DFT results

crystal, space group, case, theory, remark, result, measured
(101) HfTaSn surface, I4/mmm, Sn termination above Ta, DFT (r2SCAN), -, work function 4.68 eV, -
Hf₃TiO₈, I4̄2m, "V(O), 8i site at (0.21, 0.21, 0.16), under the growth conditions most favorable for the defect", r²SCAN with HSE06 band edges, -, formation energy with Fermi level at valence band top (charge +2) -6.02 eV; formation energy with Fermi level at valence band top (charge +1) -1.69 eV; formation energy with Fermi level at valence band top (charge 0) 2.40 eV; formation energy with Fermi level at valence band top (charge -1) 6.75 eV, -
Y₈C₃N, R3̄m, -, r²SCAN+rVV10, -, net magnetic moment 0.11 μB/atom, -
GaN, P6₃mc, "tungsten hopping between interstitial positions, wurtzite, +3 charge state, unpaired electrons: 1", hybrid DFT (HSE06), -, migration barrier (within the (0 0 1) plane) 1.44 eV, -
zinc-blende InP, F-43m, C on P's site next to C on P's site, hybrid DFT (HSE06), -, metastable transition level above valence band (+2/+1) 0.99 eV; metastable transition level below conduction band (+2/+1) 0.36 eV, -
La2Zn2O5, Pnma, "O vacancy, site 8d at 0.21 0.52 0.29", hybrid DFT (HSE06), further charges may be stable, transition level above valence band (+2/0) 2.05 eV; transition level below conduction band (+2/0) 1.34 eV, -
Ag₃As₀.₂₅P₀.₇₅O₄, P4̄3n, chemically disordered alloy, DFT (r2SCAN), "The cell didn't keep the structure that is given, since the atoms of one kind of site moved 0.28 Å together, so its values are those of a distorted form", mixing energy -1.4 meV/atom; interaction parameter -0.058 eV per shared site; density 6.43 g/cm³; volume above Vegard's law 0.2 %, -
zincblende GaAs, -, O(As), DFT (r2SCAN), the host may rearrange around O_As(-1), transition level above valence band (+1/-1) 0.73 eV, -
(100) BaSO₄ surface, Pnma, "O (out of 3 O) termination above S, 2 O (out of 3 O), BaO, BaO and 3 O, from the bulk band edges", hybrid DFT (HSE06), -, electron affinity 1.44 eV, -
CaMn2O4, Pbcm, "(100) surface, ending in Ca over O and Mn2O3", r²SCAN+U, -, tensile surface stress averaged over directions 0.1 N/m, -
MgCd₂Te₃, Cc, "Te(Cd), at (0.0, 0.42, 0.0), Wyckoff 4a", r²SCAN+rVV10 with HSE06 band edges, -, unpaired electrons (charge +2) 0.00; unpaired electrons (charge +1) 1; unpaired electrons (charge 0) 0.00; unpaired electrons (charge -1) 1; unpaired electrons (charge -2) 0.00, -
Ag3SbS4, I-42m, "Ag vacancy, site 2a at 0 0 0, in the growth that favours it most", r²SCAN with HSE06 band edges, -, formation energy with Fermi level at valence band top (charge 0) 1.19 eV; formation energy with Fermi level at valence band top (charge -1) 1.26 eV, -
NbTeSe, R3m, -, r²SCAN+rVV10, -, layer strain when freed 0.0 %; layer spacing in the crystal 6.69 Å; shortest contact between layers 3.82 Å, -
(110) MoO₃ surface, Pna2₁, "2 O termination above Mo₂O₃, from the bulk band edges", DFT (r2SCAN), -, electron affinity 5.90 eV, MoO3 (Pnma): electron affinity 6.4 eV
(001) BaPtSi₃ surface, I4mm, half a layer of Ba termination above Pt, DFT (r2SCAN), -, work function 1.57 eV, -
Cd₄Te₃Se, Pmm2, "neutral V(Cd), Wyckoff position 1a at (0, 0, 0), Cd-rich limit", r²SCAN+rVV10, -, unrelaxed formation energy 3.27 eV; change of net moment 0.0 μB, -